First-principles data

| Formula | Case | Theory | Remark | Result |
|---|---|---|---|---|
| low-density a-InGaZnO₄ (ρ = 5.24 g/cm³) | 24 Ga atoms, defect-free, quenched sample 8 | r2SCAN with semicore states | such values missed their lab check; a learned potential made the glass | mean size of the quadrupole coupling C_Q of ⁷¹Ga (over all) 15.1 MHz; mean size of the quadrupole coupling C_Q of ⁷¹Ga (over the 23 bonded to 4 O) 15.3 MHz |
| amorphous oxide with a metal composition of In:Ga:Zn = 2:2:1 | 28 Ga atoms, defect-free, quenched sample 3 | r2SCAN with semicore states | such values missed their lab check; a learned potential made the glass | mean size of the quadrupole coupling C_Q of ⁷¹Ga (over all) 18.6 MHz; mean size of the quadrupole coupling C_Q of ⁷¹Ga (over the 18 bonded to 4 O) 19.6 MHz; mean size of the quadrupole coupling C_Q of ⁷¹Ga (over the 10 bonded to 5 O) 16.8 MHz |
| amorphous oxide with a metal composition of In:Ga:Zn = 4:2:3 | 16 Ga atoms, defect-free, quenched sample 3 | LAK on r2SCAN geometries | such values missed their lab check; a learned potential made the glass | mean size of the quadrupole coupling C_Q of ⁷¹Ga (over all) 15.3 MHz; mean size of the quadrupole coupling C_Q of ⁷¹Ga (over the 12 bonded to 4 O) 15.0 MHz; mean size of the quadrupole coupling C_Q of ⁷¹Ga (over the 4 bonded to 5 O) 16.2 MHz |
| amorphous Ga-Zn oxide (Ga:Zn = 1:1) | 36 Ga atoms, defect-free, quenched sample 2 | HSE06 on r2SCAN geometries | such values missed their lab check; a learned potential made the glass | mean size of the quadrupole coupling C_Q of ⁷¹Ga (over all) 17.5 MHz; mean size of the quadrupole coupling C_Q of ⁷¹Ga (over the 27 bonded to 4 O) 16.7 MHz; mean size of the quadrupole coupling C_Q of ⁷¹Ga (over the 9 bonded to 5 O) 20.0 MHz |
| non-crystalline In-Ga oxide of metal composition In:Ga = 1:1 | 36 Ga atoms, defect-free, quenched sample 3 | r²SCAN | such values missed their lab check; a learned potential made the glass | mean size of the quadrupole coupling C_Q of ⁷¹Ga (over all) 15.7 MHz; mean size of the quadrupole coupling C_Q of ⁷¹Ga (over the 23 bonded to 4 O) 14.9 MHz; mean size of the quadrupole coupling C_Q of ⁷¹Ga (over the 11 bonded to 5 O) 15.9 MHz |
| amorphous oxide with a metal composition of In:Ga:Zn = 1:3:2 | 36 Ga atoms, defect-free, quenched sample 2 | r²SCAN | such values missed their lab check; a learned potential made the glass | mean size of the quadrupole coupling C_Q of ⁷¹Ga (over all) 16.1 MHz; mean size of the quadrupole coupling C_Q of ⁷¹Ga (over the 31 bonded to 4 O) 15.1 MHz; mean size of the quadrupole coupling C_Q of ⁷¹Ga (over the 5 bonded to 5 O) 22.3 MHz |
| amorphous In-Ga oxide (In:Ga = 3:1) | 18 Ga atoms, defect-free, quenched sample 2 | r2SCAN with semicore states | such values missed their lab check; a learned potential made the glass | mean size of the quadrupole coupling C_Q of ⁷¹Ga (over all) 16.7 MHz; mean size of the quadrupole coupling C_Q of ⁷¹Ga (over the 12 bonded to 4 O) 17.8 MHz; mean size of the quadrupole coupling C_Q of ⁷¹Ga (over the 6 bonded to 5 O) 14.5 MHz |
| amorphous oxide with a metal composition of In:Ga:Zn = 5:1:6 | 6 Ga atoms, defect-free, quenched sample 3 | r2SCAN with semicore states | such values missed their lab check; a learned potential made the glass | mean size of the quadrupole coupling C_Q of ⁷¹Ga (over all) 19.5 MHz; mean size of the quadrupole coupling C_Q of ⁷¹Ga (over the 5 bonded to 4 O) 20.6 MHz |